amorphous GeO2, one triplet O2 molecule, at one cell's bottleneck, in a ring of 7 Ge and 7 O atoms, centred 2.24 Å from the nearest atom of the undisturbed glass, closest contact O to O 2.53 Å / r²SCAN+rVV10 (remark: not checked against measurements; a learned potential made the glass; the search can miss sites where the gas takes an electron or reacts) / energy barrier for permeation from the gas phase to the highest saddle point on the most favourable path through the glass: 0.40 eV / migration energy E_m (deepest site to the peak of the lowest-barrier path across the glass): 0.70 eV / zero-point energy correction to the permeation barrier: 0.04 eV
SiOₓ (amorphous, x = 1.5, cell formula Si44O66), one He atom, at one cell's bottleneck, in a ring of 7 Si and 6 O atoms, centred 2.16 Å from the nearest atom of the undisturbed glass, closest contact He to O 2.34 Å / rev-vdW-DF2 on r²SCAN+rVV10 geometries (remark: not checked against measurements; the glass is a bond-switching model) / energy barrier for permeation from the gas phase to the highest saddle point on the most favourable path through the glass: 0.36 eV / migration energy E_m (deepest site to the peak of the lowest-barrier path across the glass): 0.42 eV
Zr2Al2O7 with an amorphous structure, one Kr atom, single-cell bottleneck, center-to-nearest-atom distance 1.01 Å in the pristine glass, closest approach 2.64 Å between Kr and O / PBE0-D3(BJ) on r²SCAN+rVV10 geometries (remark: not checked against measurements; a learned potential made the glass; bonds of the glass change; the gas only turns or shifts at the saddle; the barrier is only a lower bound for its path; a lower path may be missing) / energy barrier for permeation from the gas phase to the highest saddle point on the most favourable path through the glass: 6.49 eV / migration energy E_m (deepest site to the peak of the lowest-barrier path across the glass): 4.73 eV
amorphous Sc2O3, one Ar atom, at one cell's bottleneck, centred 2.05 Å from the nearest atom of the undisturbed glass, closest contact Ar to O 2.46 Å / r²SCAN on r²SCAN+rVV10 geometries (remark: not checked against measurements; a learned potential made the glass; bonds of the glass change; the gas only turns or shifts at the saddle; a lower path may be missing) / energy barrier for permeation from the gas phase to the highest saddle point on the most favourable path through the glass: 4.89 eV / migration energy E_m (deepest site to the peak of the lowest-barrier path across the glass): 2.47 eV
GeS2 with an amorphous structure, one Ne atom, at one cell's bottleneck, in a ring of 9 Ge and 8 S atoms, centred 2.4 Å from the nearest atom of the undisturbed glass, closest contact Ne to S 2.84 Å / r²SCAN+rVV10 (remark: not checked against measurements; a learned potential made the glass; the top is approximate, as no saddle converged) / energy barrier for permeation from the gas phase to the highest saddle point on the most favourable path through the glass: 0.25 eV / zero-point energy correction to the permeation barrier: 0.02 eV
MgAl2O4 with an amorphous structure, one N2 molecule, at one cell's bottleneck, in a ring of 3 Al, 2 Mg and 5 O atoms, centred 1.63 Å from the nearest atom of the undisturbed glass, closest contact N to O 2.28 Å / r²SCAN+rVV10 (remark: not checked against measurements; a learned potential made the glass; bonds of the glass change; a lower path may be missing) / energy barrier for permeation from the gas phase to the highest saddle point on the most favourable path through the glass: 4.78 eV / zero-point energy correction to the permeation barrier: 0.07 eV
amorphous Na2Si2O5, one Ar atom, at one cell's bottleneck, in a ring of 2 Na, 4 Si and 6 O atoms, centred 2.14 Å from the nearest atom of the undisturbed glass, closest contact Ar to O 2.58 Å / r²SCAN+rVV10 (remark: not checked against measurements; a learned potential made the glass) / energy barrier for permeation from the gas phase to the highest saddle point on the most favourable path through the glass: 1.65 eV / migration energy E_m (deepest site to the peak of the lowest-barrier path across the glass): 1.90 eV / zero-point energy correction to the permeation barrier: 0.03 eV
Ga2O3 with an amorphous structure, one Ne atom, at one cell's bottleneck, in a ring of 5 Ga and 5 O atoms, centred 1.52 Å from the nearest atom of the undisturbed glass, closest contact Ne to O 2.22 Å / r²SCAN on r²SCAN+rVV10 geometries (remark: not checked against measurements; a learned potential made the glass; bonds of the glass change) / energy barrier for permeation from the gas phase to the highest saddle point on the most favourable path through the glass: 2.44 eV / migration energy E_m (deepest site to the peak of the lowest-barrier path across the glass): 2.41 eV
amorphous TiO2, one triplet O2 molecule / r²SCAN on r²SCAN+rVV10 geometries (remark: not checked against measurements; a learned potential made the glass; the search can miss sites where the gas takes an electron or reacts; in some cells what the saddle joins is unconfirmed, or the gas is partly an ion, which semilocal DFT favours, or some of the gas's spin passes to the glass, or the barrier is only a lower bound for its path, or a lower path may be missing, or the top is approximate, as no saddle converged) / median activation energy of permeability for 5 model cells (peak of the lowest-barrier path across the glass, gas-phase reference): 3.53 eV / 5-cell median of the bottleneck energy on the easiest diffusion path through the glass, relative to the most stable site: 2.50 eV
InGaZnO4 with an amorphous structure, one Kr atom, at one cell's bottleneck, in a ring of 3 In, 3 Zn and 6 O atoms, centred 2.04 Å from the nearest atom of the undisturbed glass, closest contact Kr to O 2.64 Å / rev-vdW-DF2 on r²SCAN+rVV10 geometries (remark: not checked against measurements; a learned potential made the glass; bonds of the glass change; a lower path may be missing) / energy barrier for permeation from the gas phase to the highest saddle point on the most favourable path through the glass: 4.98 eV / migration energy E_m (deepest site to the peak of the lowest-barrier path across the glass): 3.06 eV
amorphous Nb2O5, one H2O molecule / r²SCAN on r²SCAN+rVV10 geometries (remark: not checked against measurements; a learned potential made the glass; for the intact gas, which may also react with the glass; in some cells one of the path's saddles is unconfirmed, so the barrier may be too low, or a lower path may be missing, or what the saddle joins is unconfirmed, or the barrier is only a lower bound for its path, or the energy may include a settling of the glass) / median activation energy of permeability for 5 model cells (peak of the lowest-barrier path across the glass, gas-phase reference): 0.33 eV
amorphous La2Si2O7, one Ar atom, at one cell's bottleneck, in a ring of 3 La, 2 Si and 5 O atoms, centred 1.73 Å from the nearest atom of the undisturbed glass, closest contact Ar to La 2.68 Å / PBE0-D3(BJ) on r²SCAN+rVV10 geometries (remark: not checked against measurements; a learned potential made the glass; bonds of the glass change; one of the path's saddles is unconfirmed, so the barrier may be too low) / energy barrier for permeation from the gas phase to the highest saddle point on the most favourable path through the glass: 2.56 eV / migration energy E_m (deepest site to the peak of the lowest-barrier path across the glass): 1.91 eV
amorphous MgSiO3, one He atom, at one cell's bottleneck, in a ring of 2 Mg, 3 Si and 5 O atoms, centred 1.75 Å from the nearest atom of the undisturbed glass, closest contact He to O 2.10 Å / PBE0-D3(BJ) on r²SCAN+rVV10 geometries (remark: not checked against measurements; a learned potential made the glass) / energy barrier for permeation from the gas phase to the highest saddle point on the most favourable path through the glass: 1.06 eV / migration energy E_m (deepest site to the peak of the lowest-barrier path across the glass): 0.97 eV
amorphous SnO2, one Ar atom, at one cell's bottleneck, centred 1.53 Å from the nearest atom of the undisturbed glass, closest contact Ar to O 2.51 Å / PBE0-D3(BJ) on r²SCAN+rVV10 geometries (remark: not checked against measurements; a learned potential made the glass; bonds of the glass change; what the saddle joins is unconfirmed; a lower path may be missing; the top is approximate, as no saddle converged) / energy barrier for permeation from the gas phase to the highest saddle point on the most favourable path through the glass: 5.42 eV / migration energy E_m (deepest site to the peak of the lowest-barrier path across the glass): 3.22 eV
TiSi2O6 with an amorphous structure, one HCl molecule, at one cell's bottleneck, in a ring of 1 Ti, 7 Si and 8 O atoms, centred 1.75 Å from the nearest atom of the undisturbed glass, closest contact H to O 1.73 Å / r²SCAN+rVV10 (remark: not checked against measurements; a learned potential made the glass; for the intact gas, which may also react with the glass) / energy barrier for permeation from the gas phase to the highest saddle point on the most favourable path through the glass: 1.24 eV / migration energy E_m (deepest site to the peak of the lowest-barrier path across the glass): 1.82 eV / zero-point energy correction to the permeation barrier: 0.07 eV
LaAlO3 with an amorphous structure, one N2 molecule, at one cell's bottleneck, in a ring of 2 Al, 2 La and 4 O atoms, centred 1.66 Å from the nearest atom of the undisturbed glass, closest contact N to O 2.46 Å / PBE0-D3(BJ) on r²SCAN+rVV10 geometries (remark: not checked against measurements; a learned potential made the glass; bonds of the glass change; a lower path may be missing) / energy barrier for permeation from the gas phase to the highest saddle point on the most favourable path through the glass: 3.46 eV / migration energy E_m (deepest site to the peak of the lowest-barrier path across the glass): 2.36 eV
SiOₓ (amorphous, x = 1.75, cell formula Si40O70), one triplet O2 molecule, at one cell's bottleneck, in a ring of 7 Si and 7 O atoms, centred 1.99 Å from the nearest atom of the undisturbed glass, closest contact O to O 2.49 Å / r²SCAN on r²SCAN+rVV10 geometries (remark: not checked against measurements; the glass is a bond-switching model; the search can miss sites where the gas takes an electron or reacts) / energy barrier for permeation from the gas phase to the highest saddle point on the most favourable path through the glass: 0.95 eV / migration energy E_m (deepest site to the peak of the lowest-barrier path across the glass): 1.06 eV
GeSe2 with an amorphous structure, one He atom / r²SCAN on r²SCAN+rVV10 geometries (remark: not checked against measurements; a learned potential made the glass) / median activation energy of permeability for 5 model cells (peak of the lowest-barrier path across the glass, gas-phase reference): 0.32 eV / 5-cell median of the bottleneck energy on the easiest diffusion path through the glass, relative to the most stable site: 0.31 eV
Hf2Si2O5N2 with an amorphous structure, one triplet O2 molecule, single-cell bottleneck, center-to-nearest-atom distance 1.23 Å in the pristine glass, closest approach 2.16 Å between O and Hf / r²SCAN+rVV10 (remark: not checked against measurements; a learned potential made the glass; bonds of the glass change; the search can miss sites where the gas takes an electron or reacts; for the intact gas, which may also react with the glass; what the saddle joins is unconfirmed; the gas is partly an ion, which semilocal DFT favours; some of the gas's spin passes to the glass; the top is approximate, as no saddle converged) / energy barrier for permeation from the gas phase to the highest saddle point on the most favourable path through the glass: 2.26 eV / migration energy E_m (deepest site to the peak of the lowest-barrier path across the glass): 2.79 eV / zero-point energy correction to the permeation barrier: 0.05 eV
hydrogenated amorphous silicon carbonitride (SiCN:H) with 21% H (modelled as Si46N32C26H28), one H2O molecule, at one cell's bottleneck, in a ring of 10 Si, 6 C and 4 N atoms, centred 1.71 Å from the nearest atom of the undisturbed glass, closest contact H to H 1.60 Å / r²SCAN on r²SCAN+rVV10 geometries (remark: not checked against measurements; the glass is a bond-switching model; for the intact gas, which may also react with the glass) / energy barrier for permeation from the gas phase to the highest saddle point on the most favourable path through the glass: 0.16 eV / migration energy E_m (deepest site to the peak of the lowest-barrier path across the glass): 1.20 eV
silicon-rich amorphous SiN:H containing 13 at.% hydrogen (modeled as Si52N56H16), one He atom, at one cell's bottleneck, in a ring of 9 Si and 5 N atoms, centred 1.33 Å from the nearest atom of the undisturbed glass, closest contact He to H 1.87 Å / rev-vdW-DF2 on r²SCAN+rVV10 geometries (remark: not checked against measurements; the glass is a bond-switching model) / energy barrier for permeation from the gas phase to the highest saddle point on the most favourable path through the glass: 1.01 eV / migration energy E_m (deepest site to the peak of the lowest-barrier path across the glass): 1.04 eV
amorphous Al3O3N, one triplet O2 molecule, at one cell's bottleneck, in a ring of 5 Al and 5 O atoms, centred 1.22 Å from the nearest atom of the undisturbed glass, closest contact O to O 1.98 Å / r²SCAN+rVV10 (remark: not checked against measurements; a learned potential made the glass; bonds of the glass change; the search can miss sites where the gas takes an electron or reacts; for the intact gas, which may also react with the glass; the gas is partly an ion, which semilocal DFT favours; some of the gas's spin passes to the glass; a lower path may be missing) / energy barrier for permeation from the gas phase to the highest saddle point on the most favourable path through the glass: 5.18 eV / migration energy E_m (deepest site to the peak of the lowest-barrier path across the glass): 4.20 eV / zero-point energy correction to the permeation barrier: 0.06 eV
amorphous Ta2O5, one triplet O2 molecule, at one cell's bottleneck, in a ring of 6 Ta and 6 O atoms, centred 1.67 Å from the nearest atom of the undisturbed glass, closest contact O to O 2.32 Å / rev-vdW-DF2 on r²SCAN+rVV10 geometries (remark: not checked against measurements; a learned potential made the glass; bonds of the glass change; the search can miss sites where the gas takes an electron or reacts) / energy barrier for permeation from the gas phase to the highest saddle point on the most favourable path through the glass: 2.14 eV / migration energy E_m (deepest site to the peak of the lowest-barrier path across the glass): 2.03 eV
amorphous WO3, one He atom, at one cell's bottleneck, centred 3.44 Å from the nearest atom of the undisturbed glass, closest contact He to O 3.43 Å / rev-vdW-DF2 on r²SCAN+rVV10 geometries (remark: not checked against measurements; a learned potential made the glass; its cells are open ones, with large voids; the top is approximate, as no saddle converged) / energy barrier for permeation from the gas phase to the highest saddle point on the most favourable path through the glass: -0.02 eV / migration energy E_m (deepest site to the peak of the lowest-barrier path across the glass): 0.02 eV